r²SCAN predicts that triclinic Zn2Hf2SO5 (P1, no. 1) has an electron effective mass of 0.39 m_e.
PET-MAD-S 1.6 (machine-learned potential) gives tetragonal V4N3 (I4/mmm, no. 139) a volume of 9.3 Å³/atom.
r2SCAN+rVV10 gives tetragonal BaTiN2 (P4/nmm, no. 129) (remark: doubtful) a hole mass (harmonic mean over directions) of 0.836 m_e.
r2SCAN-L gives trigonal Ga6N2P3As (P3m1, no. 156) (under biaxial strain of +1% in the (0001) plane) a calculated band gap of 0.00 eV.
rSCAN gives trigonal TiSi2C3 (P3m1, no. 156) (under biaxial strain of +1% in the (10-10) plane) a volume of 11.4 Å³/atom.
PBEsol gives SeO2 (P212121) (remark: without LO-TO splitting) a highest zone-center phonon of 926 cm-1.
PBEsol+DMFT gives tetragonal FeNi2Cu (P4/mmm, no. 123) (lattice parameters set to FePd2Cu values) a calculated band gap of 0.00 eV.
HSE06 gives orthorhombic Mn2Co3Al (Cmmm, no. 65) a magnetic moment of 2.08 μB/atom.
HISS+SOC predicts that Ba6SrCa2Zn3 (Cmm2) has a density of states within about 0.4 eV of the Fermi level of 0.994 states/eV per atom and an energy of mixing from Ba2SrZn and Ba2CaZn in the P4mm structure of 1.734 meV/atom.
PBEsol+DMFT gives 3R-molybdenum(IV) sulfide (R3m, no. 160) a largest lasting moment of a d shell in the paramagnet of 0.032 μB and a largest instantaneous moment of a d shell of 1.726 μB.
r²SCAN gives monoclinic Rb2CAs2 (C2/m, no. 12) a static dielectric constant of 6.8.
MS1 gives hexagonal LaAlSi (P-6m2, no. 187) (remark: doubtful) a mean Fermi velocity of 4.531 10⁵ m/s.
r²SCAN predicts that BeTe (F-43m) (+6.75% shear strain between [110] and [001]) has an energy relative to the unstrained cell of 16.84 meV/atom and a shear stress of 3.530 GPa.
PET-MAD-S 1.6 (machine-learned potential) predicts that tetragonal Ta2Sn (I4/mmm, no. 139) has a volume of 19.1 Å³/atom.
r²SCAN gives La10CuAu (I4/mmm) a density of states within about 0.4 eV of the Fermi level of 1.362 states/eV per atom, a highest zone-centre vibration of the computed cell of 104.6 cm⁻¹ and an energy of mixing from La5Au and La5Cu in the P4/mmm structure of 3.307 meV/atom.
r²SCAN predicts that Rb2ZrClI3Br2 (Cm) (+1% uniaxial strain along [001]) has a lowest optical phonon at the zone centre (negative if imaginary) of 16.80 cm⁻¹, a mean electronic relative permittivity of 3.438 and a long-wavelength refractive index (mean over directions) of 1.854.
PBEsol gives hexagonal MgV4GaC2 (P-6m2, no. 187) a calculated band gap of 0.00 eV.
HSEsol gives RbBeSb (P-6m2) a calculated band gap of 1.29 eV.
r2SCAN+D4 gives tetragonal Cs2SeI4 (I4/mmm, no. 139) (under biaxial strain of -1.5% in the (001) plane) a volume of 50.4 Å³/atom.
PBEsol predicts that ScInZr2C4 (Cmmm) has an elastic Debye temperature of 545.1 K.
SCAN+rVV10 gives cubic TiNb3C4 (Pm-3m, no. 221) a formation energy of -0.78 eV/atom.
LDA gives Ca3MgPSbI2 (Pm) a calculated band gap of 0.72 eV.
MACE-MPA-0 (machine-learned potential) predicts that hexagonal BaSn3O4 (P-62c, no. 190) has a volume of 20.1 Å³/atom.
r²SCAN gives rhombohedral Pb4SnSTe4 (R-3m, no. 166) ((10-10)-plane biaxial strain: +2%, cell clamped out of plane) (remark: without LO-TO splitting) a highest zone-center phonon of 177 cm-1.